DFT results

HSE03 gives Sc4Pd2NiZn (R-3m) a mean density of states in a window of roughly ±0.2 eV centred on EF of 0.625 states/eV per atom.
HISS predicts that the (001) surface of hafnium copper silicide Hf2CuSi4 (Cmcm) (film thickness 9.1 Å) has a mean density of states in a window of roughly ±0.2 eV centred on EF of 0.337 states/eV per atom.
vdW-DF2 gives the (100) surface of zirconium palladium arsenide ZrPd7As2 (I4/mmm) (film thickness 8.1 Å) a mean density of states in a window of roughly ±0.2 eV centred on EF of 0.486 states/eV per atom.
PBEsol gives the (10-10) surface of LaRuZn intermetallic (P-62m) (film thickness 6.0 Å) a mean density of states in a window of roughly ±0.2 eV centred on EF of 0.536 states/eV per atom.